Computed values

W in place of one Al atom in the top plane of the Al-terminated NiAl(100) surface by BEEF-vdW on rescaled rev-vdW-DF2 geometries (remark: the same calculation in rev-vdW-DF2 missed its lab check on pure metals; the clean slab may be magnetic) -> substitutional formation energy E_form (W supplied by solid tungsten, Al removed to solid aluminum) 2.65 eV
Ga in place of one Ti atom 0.4 Å below the Si/Ti-terminated TiSi(210) surface, axes b < c < a by rev-vdW-DF2 (remark: this method missed its lab check on pure metals) -> ΔE for host + GaH3(g) → host with Ga in place of one Ti + 3/2 H2(g) + Ti(s) 0.01 eV, energy of the impurity at this site relative to the same kind of site 5.1 Å deep (negative means more stable here) -2.04 eV
H incorporated at one Si lattice site in the surface plane of CoSi2(110) with mixed Co–Si termination, H at the vacancy edge, cost of creating the vacancy included by r²SCAN+rVV10 on rescaled rev-vdW-DF2 geometries (remark: the same calculation in rev-vdW-DF2 missed its lab check on pure metals; metastable, as the impurity lies lower away from the site) -> energy to substitute H for Si, with H from ½ H2(g) and Si returned to Si(s) 1.26 eV, energy of the impurity at this site relative to the same kind of site 3.8 Å deep (negative means more stable here) -0.94 eV
single N_Sc defect 4.8 Å beneath the Sc-terminated ScSi(010) surface, c < a < b setting, N moves off the lattice site on relaxation by r²SCAN+rVV10 on rescaled rev-vdW-DF2 geometries (remark: the same calculation in rev-vdW-DF2 missed its lab check on pure metals; run without spin, though it may be magnetic; metastable, as the impurity lies lower away from the site) -> ΔE for host + NH3(g) → host with N in place of one Sc + 3/2 H2(g) + Sc(s) 3.85 eV
Sb on Zr's site in amorphous Ni50Zr50, mean over sites by DFT (r2SCAN) (remark: not checked against measurements; a learned potential made the glass; only 2 sites gave a value) -> formation energy of the substitutional atom, bulk Sb and Zr references -0.71 eV
Ga at an Zr site in a-Zr41Si11N48, sample mean, one value per site by PBEsol on r²SCAN geometries (remark: not checked against measurements; a learned potential made the glass) -> formation energy of the substitutional atom, bulk Ga and Zr references 3.22 eV
Y at an W site in a-W64B20N16, sample mean, one value per site by RPBE on r²SCAN geometries (remark: not checked against measurements; a learned potential made the glass) -> formation energy of the substitutional atom, bulk Y and W references 0.63 eV
single H impurity on a lattice site in the uppermost plane of the stepped (211) surface of Rh, H at the vacancy edge, cost of creating the vacancy included by r²SCAN+rVV10 on rescaled rev-vdW-DF2 geometries (remark: the same calculation in rev-vdW-DF2 missed its lab check on pure metals; the slab may have a lower magnetic state) -> energy to substitute H for Rh, with H from ½ H2(g) and Rh returned to Rh(s) -0.32 eV, energy of the impurity at this site relative to the same kind of site 4.5 Å deep (negative means more stable here) -2.10 eV
Zn_Si in ZrSi2(021) (Si-terminated, top-plane site), b > a > c by rev-vdW-DF2 (remark: this method missed its lab check on pure metals; metastable, as the impurity lies lower away from the site) -> substitutional formation energy E_form (Zn supplied by solid zinc, Si removed to solid silicon) 0.53 eV, energy of the impurity at this site relative to the same kind of site 5.6 Å deep (negative means more stable here) -0.19 eV
Pd_Al in CuAl2(001) (θ phase, Al termination, depth 4.7 Å) by RPBE on rescaled rev-vdW-DF2 geometries (remark: the same calculation in rev-vdW-DF2 missed its lab check on pure metals) -> substitutional formation energy E_form (Pd supplied by solid palladium, Al removed to solid aluminum) -0.82 eV
Ti in place of one Ru atom 2.3 Å below the Ru(10-11) surface by BEEF-vdW on rescaled rev-vdW-DF2 geometries (remark: the same calculation in rev-vdW-DF2 missed its lab check on pure metals) -> substitutional formation energy E_form (Ti supplied by solid titanium, Ru removed to solid ruthenium) -1.36 eV, energy of the impurity at this site relative to the same kind of site 4.4 Å deep (negative means more stable here) -0.27 eV
substitutional Rh at the Ti site 3.8 Å below the Si/Ti-terminated Ti5Si3(0001) surface by r²SCAN+rVV10 on rescaled rev-vdW-DF2 geometries (remark: the same calculation in rev-vdW-DF2 missed its lab check on pure metals; the slab may have a lower magnetic state) -> substitutional formation energy E_form (Rh supplied by solid rhodium, Ti removed to solid titanium) -0.19 eV
substitutional H at a site 4.5 Å below the Ti(0001) surface, H at the vacancy edge, cost of creating the vacancy included by r²SCAN+rVV10 on rescaled rev-vdW-DF2 geometries (remark: the same calculation in rev-vdW-DF2 missed its lab check on pure metals; magnetic, but relaxed without spin) -> energy to substitute H for Ti, with H from ½ H2(g) and Ti returned to Ti(s) 1.48 eV
Pt substituted for one Si atom 0.3 Å below the Si-terminated C49-TiSi2(021) surface, cell axes ordered a < c < b by rev-vdW-DF2 (remark: this method missed its lab check on pure metals; the real surface would probably be partly covered by its own adatoms) -> substitutional formation energy E_form (Pt supplied by solid platinum, Si removed to solid silicon) -0.39 eV, energy of the impurity at this site relative to the same kind of site 5.1 Å deep (negative means more stable here) -0.15 eV
substitutional Zn at the Ru site 2.1 Å below the Al/Ru-terminated RuAl(110) surface by rev-vdW-DF2 (remark: this method missed its lab check on pure metals) -> substitutional formation energy E_form (Zn supplied by solid zinc, Ru removed to solid ruthenium) 0.22 eV, energy of the impurity at this site relative to the same kind of site 4.2 Å deep (negative means more stable here) -0.34 eV
K at an Zr site in a-Ru50Zr50, sample mean, one value per site by RPBE on r²SCAN geometries (remark: not checked against measurements; a learned potential made the glass; only 1 site gave a value) -> formation energy of the substitutional atom, bulk K and Zr references 4.46 eV
Zn on Ta's site in amorphous Ru37Ta37N26, mean over sites by PBEsol on r²SCAN geometries (remark: not checked against measurements; a learned potential made the glass; only 2 sites gave a value) -> formation energy of the substitutional atom, bulk Zn and Ta references 1.91 eV
In at an Nb site in a-Ni60Nb40, sample mean, one value per site by DFT (r2SCAN) (remark: not checked against measurements; a learned potential made the glass; only 2 sites gave a value) -> formation energy of the substitutional atom, bulk In and Nb references 0.16 eV
Pt at an Cu site in a-Cu50Zr50, sample mean, one value per site by RPBE on r²SCAN geometries (remark: not checked against measurements; a learned potential made the glass) -> formation energy of the substitutional atom, bulk Pt and Cu references -1.77 eV
Ta on W's site in amorphous Ru46W28N26, mean over sites by RPBE on r²SCAN geometries (remark: not checked against measurements; a learned potential made the glass; only 2 sites gave a value) -> formation energy of the substitutional atom, bulk Ta and W references -1.25 eV
Pd in place of one Si atom 2.6 Å below the Si-terminated MnP-type RhSi(011) surface, axes b < a < c by rev-vdW-DF2 (remark: this method missed its lab check on pure metals) -> substitutional formation energy E_form (Pd supplied by solid palladium, Si removed to solid silicon) 2.94 eV, energy of the impurity at this site relative to the same kind of site 4.2 Å deep (negative means more stable here) -0.07 eV
Ga at an Ti site in a-Ru50Ti50, sample mean, one value per site by RPBE on r²SCAN geometries (remark: not checked against measurements; a learned potential made the glass; only 1 site gave a value) -> formation energy of the substitutional atom, bulk Ga and Ti references 0.09 eV
Pt in place of one Ni atom 1.6 Å below the Ni/Si-terminated NiSi(010) surface, axes b < a < c by rev-vdW-DF2 (remark: this method missed its lab check on pure metals) -> formation energy of substitutional Pt on the Ni site, referenced to solid Pt and ferromagnetic solid Ni -0.20 eV, energy of the impurity at this site relative to the same kind of site 5.0 Å deep (negative means more stable here) -0.04 eV
single Ir-for-Mo substitution 1.5 Å under the terminating Si plane of Mo3Si(110) by BEEF-vdW on rescaled rev-vdW-DF2 geometries (remark: the same calculation in rev-vdW-DF2 missed its lab check on pure metals) -> substitutional formation energy E_form (Ir supplied by solid iridium, Mo removed to solid molybdenum) 0.38 eV, energy of the impurity at this site relative to the same kind of site 4.1 Å deep (negative means more stable here) -0.33 eV